bilayer of a-HfO₂ on top of a-InGaZn₄O₇, added N atom (bonded to 2 O at 1.39 to 1.47 Å and 1 Ga at 1.96 Å; 0.5 Å into the amorphous HfO2 from the interface) at an O vacancy with added NH (charge +4; 0.4 Å into the amorphous InGaZn4O7 from the interface) in a stack
functional: HSE06 ΔSCF
remark: atoms' shifts narrowly missed their lab check; one small model of the interface; includes a wider rearrangement of the stack; atoms move off their sites; the passivant doesn't stay bonded at the defect
XPS binding energy of N 1s from the valence-band edge of amorphous InGaZn₄O₇, with single-line calibration to experiment: 398.80 eV

polar orthorhombic (Pca21) HfO₂ with Ce on 3.12% of the cation sites, fully relaxed at zero stress, one Hf₃₁CeO₆₄ special quasirandom structure, uniform switching path that exchanges the polar and spacer layers
functional: HSE06 on r2SCAN+rVV10 geometries
remark: not checked against measurements; may be too low, as this method's own top may lie elsewhere; another path to the same state is lower
polarization switching barrier: 44.3 meV per formula unit

Ru (space group P6₃/mmc), under uniaxial compression along [2-1-10], all other stress components relaxed
functional: RPBE
true compressive stress at 12% compression: 88.7 GPa

a-Al₂O₃ (7.2 OH/nm²), I atom (in a molecule with no bond to the surface; accepting 2 H bonds from O) of intact adsorbed SiH2I2, adsorbate coverage of 0.90 per nm²
functional: HSE06 ΔSCF on r2SCAN+rVV10 geometries
remark: not checked against measurements; one small patch, and a learned potential made the glass; the surface is metastable, as it has a lower form; partly dissociated, with a bond stretched by over 18%; a bond of the surface opens
I 3d5/2 core-level shift (CLS) from the line of I bound to Si in gas-phase SiH₂I₂: -2.98 eV

a 4-atom Ir cluster on monolayer MoSe2, unreacted with the surface
functional: r2SCAN+rVV10
remark: this method missed its lab check
energy of the heaped or upright form less the flat-lying form: -0.82 eV

atomic Cl adsorbed on Si-terminated tetragonal MoSi2(112) precovered with 3.2 Cl per nm², slab cell with a surface area of 1.24 nm²
functional: rev-vdW-DF2
remark: this method missed its lab check on clean surfaces
energy of adsorption (negative = exothermic): -3.51 eV
shift in adsorption energy vs. the clean surface (positive if weaker): 0.27 eV

ScF₃(100) (5-fold-coordinated site), top Sc atom (originally bonded to 5 F) carrying 1 CH3 (the surface has 1 F fewer), 1.62 nm² slab cell
functional: r2SCAN+rVV10
remark: a state may be metastable
Bader charge of the Sc atom: 2.20 e
total Bader charge on the ligands: -0.56 e
outward atomic displacement of Sc: -0.08 angstrom
shortest bond distance from the Sc atom to the surface: 2.00 angstrom
number of surface atoms still bonded to the Sc atom: 5

the Σ33 (714)[11-2] symmetric tilt grain boundary in bcc Mo
functional: LAK + Landauer transport
remark: the same calculation in r2SCAN missed its lab check
areal resistance: 0.838 fΩ m²
mean electron reflection probability: 49.2 %
area-normalized Landauer conductance: 0.5875 ×10¹⁵ S/m²

Hacac adsorbed on Al-terminated RuAl(100), Hacac: acetylacetone (enol)
functional: detailed balance with unit sticking on optB88-vdW//rev-vdW-DF2
remark: the same calculation in rev-vdW-DF2 missed its lab check on binding energies; some starts fell apart, so it may be short-lived
lg(k_des/s⁻¹) at T = 200 °C: -9.5
lg(k_des/s⁻¹) at T = 300 °C: -4.4
lg(k_des/s⁻¹) at T = 400 °C: -0.9

Ruddlesden-Popper Sr3Ti2O7 with 2 La for Sr and 2 Na for Sr in 2 formula units, lowest arrangement found, stress-free, space group Cc, the ideal Ruddlesden-Popper cell's axes a ≤ b
functional: r2SCAN+rVV10
remark: not checked against measurements
a: 3.831 angstrom
unit cell parameter b: 3.831 angstrom
c lattice parameter: 20.537 angstrom
volume per formula unit: 150.71 Å3
mean angle subtended at a shared anion by adjacent octahedral cations: 161.4 °
largest departure of a unit-cell angle from 90°: 0.1 °

aqueous-phase reaction in which H₂O₂ oxidizes the Si-H bond of a Si(SiH₃)(SnH₃)(OH)-H cluster used to model SiGeSn, +3 explicit H2O, 1 M etchant, 1-step oxidation
functional: ωB97M-V/C-PCM//B3LYP-D4
remark: this method missed its lab check; the change with temperature is unreliable; B3LYP-D4 and ωB97M-V disagree, so the saddle may be misplaced; a lower path may exist; probably too high, as this functional overestimates saddles with a long O-O bond
log₁₀(k_TST/s⁻¹) per bond (80 °C, [etchant] = 1 M): -13.0

freestanding (0001)-oriented film of wurtzite AlN (P63mc, 10 cation layers thick), (2×2) cell, OH⁻(ads) on the (+) face, H⁺(ads) on the (−) face, 3 of each per 33 Å²
functional: r2SCAN+rVV10
remark: not checked against measurements
Δd_1,2/d_bulk (cation layers counted from the positive-polarization face): 8.6 %
Δd_2,3/d_bulk (cation layers counted from the positive-polarization face): 0.2 %
Δd_3,4/d_bulk (cation layers counted from the positive-polarization face): 0.4 %
Δd_4,5/d_bulk (cation layers counted from the positive-polarization face): 0.4 %
Δd_5,6/d_bulk (cation layers counted from the positive-polarization face): 0.4 %
Δd_6,7/d_bulk (cation layers counted from the positive-polarization face): 0.4 %

the gas-phase dissociative ionization e⁻ + RuClBr2 → RuBr2⁺ + Cl + 2 e⁻
functional: PBE0-D3(BJ)//ωB97X-D3(BJ)
remark: not checked against measurements; a ground state's spin is unsure
thermochemical onset at 0 K: 11.80 eV

amorphous In2O3, O atom (neighbours In at 2.13 Å (which has 5 O), In at 2.15 Å (6 O), In at 2.51 Å (6 O), In at 2.54 Å (6 O); 1.97 Å from the defect) at an O vacancy (charge +2; the missing O was bonded to 4 In; nearest metals In at 2.0 Å, In at 2.4 Å, In at 2.5 Å, In at 2.7 Å and In at 3.2 Å)
functional: LAK ΔSCF on r2SCAN geometries
remark: not checked against measurements; a learned potential made the glass; includes a lasting rearrangement of the glass; without the cell's charged background, about 0.2 eV higher per unit of positive charge
O 1s BE shift vs. mean O BE of the defect-free film: 0.47 eV

Si(CH₃)(OSiH₃)₃ + H₂SO₄ → Si(CH₃)(OSiH₃)₂(OS(O)₂(OH)) + SiH₃(OH) in water, 1 M in pure H2O, no dissociation, no explicit solvent waters
functional: ωB97M-V/SMD//B3LYP-D4
remark: checked against only a few measurements
ΔrG(25 °C): 14.0 kJ mol⁻¹
Eel(products) − Eel(reactants): 5.3 kJ mol⁻¹

surface reaction CH₃C(O)O_ads → CH₂C(O)O_ads + H_ads on single-crystal Ni(111)
functional: rev-vdW-DF2
remark: this method missed its lab check
activation energy from the adsorbed reactant: 1.21 eV

substrate-free Hf₀.₅Zr₀.₅O₂ film 2 cation layers thick, cut parallel to the (001) plane of the monoclinic P21/c crystal, alternating planes of hafnium and zirconium, uptake of 2 H₂O per 27 Å² cell on each face
functional: one-shot HSE06 on r2SCAN+rVV10 orbitals and geometries
remark: not checked against measurements; sensitive to the arrangement of H; the k-mesh can miss a band edge
EA (bulk band edge, higher-vacuum-level surface): 1.67 eV
electron affinity E_vac − EC (bulk EC, lower of the two faces' vacuum levels): 1.43 eV

a free-standing (011) film of 8 cation layers cut from polar orthorhombic (Pca21) HfO2, polar axis c, with 1 × (F⁻ added on the positive face and O replaced by F on the negative face) per 37 Å² cell
functional: PBEsol on r2SCAN+rVV10 geometries
remark: not checked against measurements
surface formation energy (mean of both faces, relative to the crystal and free HF and H2O at 0 K): 0.95 J/m²
E_form referenced to monoclinic P21/c bulk and free molecular HF and H₂O at 0 K: 336.3 meV per cation
E_rel of the parent crystal (reference: bulk monoclinic P21/c): 60.0 meV per cation
ΔE_vac (P+ surface minus P− surface): 1.93 eV

InGaZnO₄ (amorphous), O atom (neighbours Zn at 1.96 Å (which has 4 O), Ga at 2.07 Å (5 O), In at 2.28 Å (6 O), In at 2.31 Å (5 O); 2.84 Å from the defect) at an O vacancy holding two H (charge +1; as one H on metal and a hydroxyl; the missing O was bonded to 1 In and 2 Ga; nearest metals Ga at 2.0 Å, Ga at 2.2 Å, In at 2.3 Å, Zn at 2.9 Å and Zn at 3.0 Å)
functional: LAK on r2SCAN geometries
remark: a learned potential made the glass; it may ionize in a larger cell; this form is never the stable one in HSE06
s-projected atomic spin population (PAW sphere): 0.007 electrons
spin-up minus spin-down p occupancy of the atom's PAW sphere: 0.042 electrons

cobalt silicide CoSi₂ (space group Fm-3m), free-standing (111) slab, 1.23 nm thick,, 12-atomic-layer slab, Si-terminated on both sides, unrelaxed spacing of 0.77 Å to the subsurface Co layer, ordered Cl adlayer of 8.2 atoms/nm² on the top surface
functional: PBEsol on rescaled r2SCAN geometries
remark: this method missed its lab check on elements' work functions
average work function of the top and bottom surfaces: 5.39 eV

Al₂O₃ (amorphous) on MoS₂ (monolayer), mean line of the regular O atoms inside the amorphous Al2O3 in a stack
functional: r2SCAN ΔSCF on HSE06+D3(BJ) geometries
remark: one small model of the interface
core-level O 1s binding energy (from the valence band maximum of monolayer MoS2, calibrated to one measured line): 529.65 eV

[Sn(HO₂)(OH)₃(H₂O)₂](aq) + H₂O₂(aq) = [Sn(HO₂)₂(OH)₂(H₂O)₂](aq) + H₂O, ligand, in any protonation state: peroxide
functional: r2SCAN-D4/SMD//B3LYP-D4 with 12 explicit outer waters
remark: not checked against measurements, and ωB97M-V/SMD's mean absolute error on binding constants is 1.8 log units
log_10 K (25 °C): -1.8

oxygen-vacancy–nitrogen complex near the interface of an amorphous SiO₂ film on amorphous InGaZnO₄, in the amorphous InGaZnO₄, 0.8 Å away from interface 1
functional: HSE
remark: one site in one model
net spin magnetic moment in charge state -1: 0.00 Bohr magnetons
d_min of the N atom (bond to Si, q = -1): 1.691 angstrom
atomic charge of N in the intrinsic atomic orbital basis, charge state -1: -1.08 e

Ti(NH2)Br2 adsorbed on N/Ti-terminated TiN(100)
functional: rev-vdW-DF2
N–H bond length in the adsorbate: 1.02 angstrom

titanium nitride Ti₂N (space group P4₂/mnm), C bound to the N vacancy, C coordinated by 6 Ti, vacancy formation energy included, C from CH₄ releasing H₂, removed N referenced to elemental N
functional: RPBE on rescaled r2SCAN geometries
remark: not checked against measurements
E_sol (no ZPE): 2.83 eV
solution energy with zero-point vibrational energy (ZPVE) evaluated at the r2SCAN level: 2.29 eV

α-quartz SiO2(0001) with 9.7 geminal silanols per nm², etch step (*O)SiF3 + H2(g) → *OH + SiHF3(g) (H2 breaking the last Si-O back bond; once the site has reacted with 1 HF), 1.44 nm² cell
functional: transition-state theory on HSE06-D3(BJ)//r2SCAN+rVV10 with a CCSD(T) cluster correction
remark: r2SCAN+rVV10 missed its lab check on barriers
log10 reaction rate (s⁻¹ per free site, from gas, 1 Torr, 25 °C): -37.4
log10 reaction rate (s⁻¹ per free site, from gas, 1 Torr, 250 °C): -20.1
log10 reaction rate (s⁻¹ per free site, from gas, 1 Torr, 600 °C): -10.9

Sc,Ta:Hf₀.₅Zr₀.₅O₂, orthorhombic Pbcn, 3.12% Sc + 3.12% Ta on cation sites, relaxed lattice parameters and positions (zero stress), one Hf₁₅Zr₁₅ScTaO₆₄ SQS, no configurational averaging
functional: r2SCAN+rVV10
remark: not checked against measurements
shortest lattice parameter of the pseudocubic cell: 4.941 angstrom
intermediate pseudocubic lattice parameter: 5.200 angstrom
pseudocubic long-axis length: 5.689 angstrom

a-Si₃N₄ slab terminated by NH₂ (4.3 nm⁻²) and NH (4.3 nm⁻²), reaction N-H* + SiMe2(tBu)(NMe2) → N-SiMe2(tBu)* + HNMe2 (SiMe2(tBu)(NMe2) = (tert-butyl)(dimethylamino)dimethylsilane), 10 Pa gas pressure, 1.16 nm² cell
functional: transition-state theory on ωB97M-V//r2SCAN+rVV10
remark: r2SCAN+rVV10 missed its lab check on sticking probabilities; its edge-sharing tetrahedra may be unusually reactive; one patch of a glass that a learned potential made; the slab has a lower form
Arrhenius activation energy of the reaction from the adsorbed state at 250 °C: 1.63 eV
base-10 logarithm of the unimolecular rate constant from the adsorbed state in s⁻¹ at 250 °C: -4.6
decadic logarithm of the reverse reaction rate constant, k in s⁻¹, at 250 °C: -6.5
log10 of the reaction probability at 250 °C: -16.4

gaseous Al(N(CH3)2)3, at 10 Pa with 100 Pa N₂ as the bath gas
functional: unimolecular rate theory on ωB97M-V//PBE0-D3(BJ)
remark: this method missed its lab check on main-group rates; the vapour is mostly oligomers, which may decompose faster; faster routes may be missing
log10 of the total one-step unimolecular decomposition rate by way of monomers in s⁻¹ (100 °C): -18.9
log10 of the total one-step unimolecular decomposition rate by way of monomers in s⁻¹ (200 °C): -10.5
log10 of the total one-step unimolecular decomposition rate by way of monomers in s⁻¹ (300 °C): -5.0
log10 of the total one-step unimolecular decomposition rate by way of monomers in s⁻¹ (400 °C): -1.2
temperature at which the total one-step unimolecular decomposition rate by way of monomers reaches 0.01 s⁻¹: 375 °C

bare W(110) versus amorphous Si₃N₄ with surface densities of 4.3 nm⁻² NH₂ and 4.3 nm⁻² NH, initial uptake of tetraisopropoxohafnium after the inhibitor acetic acid (100 Pa; a layer with a one-molecule gap in each cell wherever it stays), precursor pressure of 10 Pa
functional: transition-state theory on optB88-vdW//r2SCAN+rVV10 (no better than guessing on published processes)
remark: r2SCAN+rVV10 missed its lab check on sticking probabilities; first steps on ideal surfaces, not a film's selectivity; one patch of a glass that a learned potential made; the slab has a lower form; this approach missed its lab check on selectivity; uptake on W(110) is rough
lg of the substrate-to-substrate uptake rate ratio, W(110) divided by Si₃N₄, T = 250 °C: -20.0
lg of the substrate-to-substrate uptake rate ratio, W(110) divided by Si₃N₄, T = 350 °C: -16.8

monoclinic P21/c HfO₂ with 6.25% cation-site Y doping and 1.56% of O sites vacant for charge compensation, εxx = εyy = +2% referred to the polar phase's (111) plane, this phase's own lowest-energy orientation, one SQS realization, Hf₃₀Y₂O₆₃
functional: GGA-PBEsol
remark: not checked against measurements
direction-averaged clamped-strain static permittivity: 19.1
clamped out-of-plane static dielectric constant, long axis tilted ~55° and 2-fold axis ~55° from the film normal, the normal lying within the obtuse angle: 19.6
mean optical dielectric constant: 5.04
minimum principal static dielectric constant (clamped, constant strain): 16.0
middle eigenvalue of the static dielectric tensor at fixed strain: 20.1
largest principal static εr at constant strain: 21.2

isolated Cu adatom on 2 ML of pseudomorphic Mo on W(110)
functional: transition-state theory on RPBE with r2SCAN+rVV10's prefactor
remark: not checked against measurements; the added element's arrangement is assumed
hopping rate per path in the easiest direction at 25 °C: 5e+08 s⁻¹
hopping rate per path in the easiest direction at 100 °C: 2.3e+09 s⁻¹
hopping rate per path in the easiest direction at 250 °C: 1.3e+10 s⁻¹
hopping rate per path in the easiest direction at 400 °C: 3.3e+10 s⁻¹